Simulation summary

Within DFT-r2SCAN, Ti2Ga2Al (space group P4/m) is found to have a number of electrons in occupied 3d states per Ti atom of 3.0, a DOS-weighted average of E − EF over occupied Ti 3d states of -1.55 eV, a number of electrons in occupied 4s states per Ga atom of 1.1, a DOS-weighted average of E − EF over occupied Ga 4s states of -6.91 eV, a number of electrons in occupied 4p states per Ga atom of 2.3 and a DOS-weighted average of E − EF over occupied Ga 4p states of -3.44 eV. Within DFT-r2SCAN, Ca2Cu3ZnAs4 (space group P-4m2) is found to have an unscreened Drude plasma energy of 4.62 eV, a lowest unscreened intraband plasma energy over electric-field directions of 0.73 eV, a lowest-energy plasmon of 15.00 eV, an absorptance averaged over the solar spectrum in the opaque limit of 51 %, a T_vis of a 10 nm film of 30 % and a spectral width of the indefinite-permittivity range of 1.03 eV. Within r2SCAN+U, NbRhNiO6 (space group P42nm) is found to have a hole eff. mass (ab plane) of 6.7 m₀ and an effective mass of holes in the c direction of 2.0 m₀. Within DFT-r2SCAN, CaFe3Ge2 (space group P63/mmc) is found to have a saturation magnetic polarisation Js of 0.82 T and a spin polarisation at the Fermi level of -37 %. Bi3MnO6 (space group Cmc21) was studied in r2SCAN+U, where its number of electrons in occupied 6s states per Bi atom equals 1.7, its occupied Bi 6s band centre relative to the VBM equals -8.67 eV, its number of electrons in occupied 6p states per Bi atom equals 1.4, its occupied Bi 6p band centre relative to the VBM equals -4.14 eV, its number of electrons in occupied 3d states per Mn atom equals 5.0 and its occupied Mn 3d band centre relative to the VBM equals -3.56 eV. Within DFT-r2SCAN, Pd3RhO6 (space group Cmmm) is found to have an electronic DOS at the Fermi energy of 0.29 per eV per atom. AlZnPt2Ca2 (space group Ibam) was studied in DFT-r2SCAN, where its volume-normalised absorption cross-section of a small spherical particle in water over 400–700 nm equals 27 μm²/μm³ and its volume-normalised absorption cross-section of a small spherical particle in water over 700–1350 nm equals 4.3 μm²/μm³. Within DFT-r2SCAN, La3RhZn (space group Fmmm) is found to have a plasma energy ħω_p of 2.60 eV, a √⟨v_F²⟩ of 2.97 ×10⁵ m/s, a product of resistivity and mean free path of 23.3 ×10⁻¹⁶ Ω m², a smallest principal plasma frequency of 2.34 eV, a largest principal plasma frequency of 2.95 eV and a resistivity–mean free path product along the best axis of 18.5 ×10⁻¹⁶ Ω m². Y3Te2Se2 (space group C2/m) was studied in r2SCAN+rVV10, where its incompressibility equals 50 GPa. K2ZrP2O8 (space group P-3) was studied in DFT-r2SCAN, where its conduction-band effective mass parallel to the ab plane equals 4.8 m₀. Within r2SCAN+rVV10, LiHg2I (space group Cmcm) is found to have an electronic DOS at the Fermi energy of 0.096 per eV per atom. Within r2SCAN+SOC, BaSbTe2F (space group P4/nmm) is found to have a spin-splitting energy ΔE (VB) of 0.00 meV, a linear spin-splitting coefficient for holes of 0.00 eV Å, a conduction-band spin splitting of 0.00 meV and a k-linear conduction-band spin-splitting coefficient of 0.00 eV Å. Within DFT-r2SCAN, Sn5Al2Sr5 (space group C2/m) is found to have a number of electrons in occupied 3p states per Al atom of 2.4, a DOS-weighted average of E − EF over occupied Al 3p states of -2.78 eV, a number of electrons in occupied 5s states per Sn atom of 1.6, a DOS-weighted average of E − EF over occupied Sn 5s states of -7.06 eV, a number of electrons in occupied 5p states per Sn atom of 3.5 and a DOS-weighted average of E − EF over occupied Sn 5p states of -1.75 eV. ThCe2Ca3As6 (space group C2/m) was studied in r2SCAN+rVV10, where its m*_DOS (electrons) equals 25 m₀, its Nc at 300 K equals 3.1e+21 cm⁻³, its CB1–CB2 separation equals 0.00 eV, its hole eff. mass equals 1.2 m₀, its m*_DOS,h equals 1.8 m₀ and its effective density of states for holes at T = 300 K equals 6.1e+19 cm⁻³. Within DFT-r2SCAN, ZnCm6Si2S14 (space group P3) is found to have a total magnetic moment of 0.00 μB per formula unit. BiAuO2 (space group P21/m) was studied in DFT-HSE06, where its computed Eg^dir equals 2.46 eV, its computed Eg^SOC equals 1.59 eV and its computed direct gap Eg,dir with spin-orbit coupling included equals 2.22 eV. Within r2SCAN+U shifted to the HSE06 gap, KU(BO3)2 (space group R-3) is found to have a n(E ⊥ c) at 589 nm of 1.84 and an index of refraction along c at a wavelength of 589 nm of 1.69. Within DFT-r2SCAN, Zn2AlO2N (space group Cmc21) is found to have a C11 of 264 GPa, a C12 of 123 GPa, a C13 of 101 GPa, a C22 of 268 GPa, a C23 of 101 GPa and a C33 of 289 GPa. C11H7ClFN3O (space group Cc) was studied in r2SCAN+rVV10, where its electron effective mass along the b axis equals 3.9 m₀, its electron effective mass along an axis tilted 8 degrees from [10−1] equals 17 m₀ and its electron effective mass along an axis tilted 5 degrees from [101] equals 29 m₀. Within DFT-r2SCAN, RhCs3F7 (space group P4/mbm) is found to have a saturation magnetic polarisation Js of 0.052 T. PtMg2Ge (space group P63/mmc) was studied in DFT-r2SCAN, where its unsigned quadrupole coupling constant (QCC) of Ge equals 70.3 MHz and its frequency of the uppermost Ge NQR line equals 11.7 MHz. Within DFT-HSE06, MgAgP2O7 (space group C2) is found to have a computed Eg^dir of 2.26 eV. Within r2SCAN+rVV10, Sm2SiAt2 (space group R-3m) is found to have a closest Sm–Si contact distance of 2.95 angstrom and a closest Sm–At contact distance of 3.28 angstrom. In2Te2S (space group Imm2) was studied in GW (G₀W₀@r2SCAN), where its computed Eg^dir equals 2.05 eV, its Z factor at the valence band edge equals 0.77, its Z(CBM) equals 0.79, its computed Eg^SOC equals 1.88 eV and its computed direct gap Eg,dir with spin-orbit coupling included equals 1.88 eV. Within DFT-r2SCAN, Ti2Pd9In (space group P4/mmm) is found to have a formation energy from the elements of -0.62 eV per atom. Ca2Au8Zn3Ga (space group C222) was studied in DFT-r2SCAN, where its mean Bader basin volume V_Bader of Ca equals 12.8 Å^3, its mean Bader basin volume V_Bader of Au equals 22.4 Å^3, its mean Bader basin volume V_Bader of Zn equals 12.7 Å^3 and its mean Bader basin volume V_Bader of Ga equals 14.0 Å^3. Within DFT-r2SCAN, ordered Mg0.75Zn0.25Ag3 (space group P4/mmm) is found to have a spectral width of the indefinite-permittivity range of 0.00 eV and an avg. Im ε_inter for λ from 800 to 2500 nm of 5.9. Within DFT-r2SCAN, Y3Mg4Pt4 (space group Immm) is found to have a N_4d(EF) of Y in states/(eV·Y atom) of 0.77 and a N_5d(EF) of Pt in states/(eV·Pt atom) of 0.13. Within DFT-HSE06, Mn2TlRbBr8 (space group P-3) is found to have a largest magnitude of the magnetisation integrated over one Mn-centred atomic sphere of 4.36 μB. SrCs4Cl6 (space group R-3c) was studied in r2SCAN+rVV10, where its unsigned quadrupole coupling constant (QCC) of Cl equals 2.31 MHz and its frequency of the uppermost Cl NQR line equals 1.30 MHz. Within r2SCAN shifted to the HSE06 gap, Li3CmSe3 (space group R-3) is found to have a direct absorption edge (α = 1 μm⁻¹) of 3.90 eV, a computed excess of the optical onset over the energy gap of 0.44 eV, a direct absorption edge (α = 10 μm⁻¹) of 4.05 eV, an absorption coefficient at 589 nm from direct transitions of 0.00 per μm and a maximum theoretical PV efficiency for a 0.5-micrometer-thick absorber (direct absorption only) of 0.1 %. Ni6GeSb (space group Pmm2) was studied in DFT-r2SCAN, where its computed Eg^SOC equals 0.00 eV.